Calculated properties

Within RPBE//r2SCAN+rVV10, the reaction O-SiMe2(OMe)* + O3 → O-SiMe(OMe)(OOOMe)* (oxidant's insertion; following O-H* + SiMe2(OMe)2 → O-SiMe2(OMe)* + MeOH; the grafted Si is bonded to one O of the surface) on α-cristobalite SiO2(101) with 4.9 single silanols per nm² (1.63 nm² cell) (remark: not checked against measurements) is found to have a precursor-state adsorption energy before reaction (negative = bound) of 0.09 eV and a reaction energy relative to the separated reactants of -2.11 eV.
Within r2SCAN, a Zn atom (bonded to 4 O; to 5 O without the defect; 3.11 Å from the defect) at interstitial H (charge -1; as a hydroxyl; nearest metals In at 2.5 Å, In at 2.5 Å, In at 2.7 Å, Zn at 2.8 Å and In at 2.9 Å) in amorphous In-Zn oxide (In:Zn = 1:1) (remark: such values missed their lab check; a learned potential made the glass; it may ionize in a larger cell; metals trap two of the electrons, and in HSE06 such forms are almost never as stable as charge +1) is found to have a ⁶⁷Zn quadrupole coupling constant (C_Q) of 20.4 MHz and an EFG asymmetry parameter η of 0.61.
Within G0W0@ωB97X-D3(BJ)//ωB97X-D3(BJ), gaseous SiMe(OH)3 (name: trihydroxy(methyl)silane) is found to have a vertical ionization energy from occupied level 1 (counted from the HOMO, degenerate levels as one) of 11.6 eV, a vertical ionization energy from occupied level 2 (counted from the HOMO, degenerate levels as one) of 12.0 eV, a vertical ionization energy from occupied level 3 (counted from the HOMO, degenerate levels as one) of 12.5 eV, a vertical ionization energy from occupied level 4 (counted from the HOMO, degenerate levels as one) of 13.1 eV, a vertical ionization energy from occupied level 5 (counted from the HOMO, degenerate levels as one) of 13.6 eV and a vertical ionization energy from occupied level 6 (counted from the HOMO, degenerate levels as one) of 14.1 eV.
Within r2SCAN, substitutional indium complexed with substitutional indium in diamond cubic elemental silicon (net spin 0 μB at charge 0 and 1 μB at charge -1) (remark: such barriers missed their lab check, and real ones can be far lower) is found to have an activation barrier for capture of an electron at charge 0, Marcus model of 0.01 eV and a Marcus barrier height for hole trapping at the defect with charge -1 of 0.31 eV.
Within optB88-vdW//rev-vdW-DF2, atomic H adsorbed on Ru(0001) precovered with 1.3 cod per nm² (1.59 nm² cell, cod: 1,5-cyclooctadiene) (remark: the same calculation in rev-vdW-DF2 missed its lab check on clean surfaces) is found to have a ΔE_f (vs. H2(g)) of -0.55 eV.
Within HSE06 on r2SCAN geometries, an O atom (bonded to 3 In and 1 Ga; to 2 In and 1 Ga without the defect; 3.60 Å from the defect) at an O vacancy with one H 2.3 Å away (charge -1; as H on metal; the missing O was bonded to 4 In; the metals nearest to the vacant site are Ga at 1.6 Å, In at 2.2 Å, In at 2.3 Å, In at 2.6 Å and In at 3.7 Å) in amorphous InGaO_x (In/Ga = 3/1) (remark: such values missed their lab check; a learned potential made the glass; it may ionize in a larger cell; metals trap two of the electrons, and in HSE06 such forms are almost never as stable as charge +1) is found to have a C_Q(¹⁷O) of -2.49 MHz.
Within r2SCAN, vacancy-assisted scandium migration in zirconium(IV) carbide in Fm-3m (on Zr's site, paired with a vacancy of Zr) is found to have a net Bader charge of the Sc atom in the transition state of 1.74 e, a μ(Sc) at the transition state of 0 Bohr magnetons, a V_rel (saddle point) of 6.5 Å³ and a nearest scandium-carbon distance at the transition state of 2.34 Å.
Cobalt substituting for aluminum in wurtzite aluminium nitride (charge 0, spin 2, about Cs symmetry, nucleus: Al with 4 N at 1.89 to 1.90 Å, 3.11 Å from the atom with the most spin, mean of 2 alike) was studied in r2SCAN on HSE06 geometries, where its Voronoi atomic spin population ρ equals 0.013 electrons.
The ligand transfer F* + Zn(C2H5)2 → C2H5* + ZnF(C2H5), which hands C2H5 to a top Al atom (originally bonded to 2 O and 2 F) on fluorine-passivated α-Al2O3(0001) with 10.2 fluorine atoms per nm² (1.37 nm² cell) was studied in transition-state theory on rev-vdW-DF2//r2SCAN+rVV10 (remark: r2SCAN+rVV10 missed its lab check on barriers; the products lie above the transition state; the starting site has a lower form), where its log10 of the pseudo-first-order rate constant in s⁻¹ per free site, from the gas at 1 Torr and 150 °C equals 4.6, its log10 of the pseudo-first-order rate constant in s⁻¹ per free site, from the gas at 1 Torr and 250 °C equals 3.7 and its log10 of the pseudo-first-order rate constant in s⁻¹ per free site, from the gas at 1 Torr and 350 °C equals 3.2.
Within rev-vdW-DF2, adsorbed Al(CH3) on Al/Cu-terminated η2-CuAl(001), axes b < c < a (1.23 nm² cell) (remark: the surface itself rearranges; at best metastable in rev-vdW-DF2) is found to have an eΦ at an adsorbate coverage of 11.4 per nm² of 4.30 eV and a mean Bader partial charge summed over each adsorbate, at 11.4 adsorbates per square nanometer of 0.35 e.
Pt on Si's site in 3C-SiC in F-43m (net spin 0 μB at charge +2 and 1 μB at charge +1) was studied in r2SCAN (remark: the same atoms are lower as another defect; the carrier changes its orbital on the way; from an extrapolated curve; such barriers missed their lab check, and real ones can be far lower), where its classical electron trapping barrier from configuration-coordinate potential energy curves, defect charge +2 before capture equals 0.92 eV.
The reaction H2O(g) → O(surface) + H2(g) on Ge(110), with one H on each top Ge atom, after adsorbing 0.7 O per nm² (1.36 nm² cell) was studied in HSE06//r2SCAN+rVV10 (remark: r2SCAN+rVV10 missed its lab check on metals), where its ΔE_r averaged over coverage from 0 to this value equals 0.16 eV.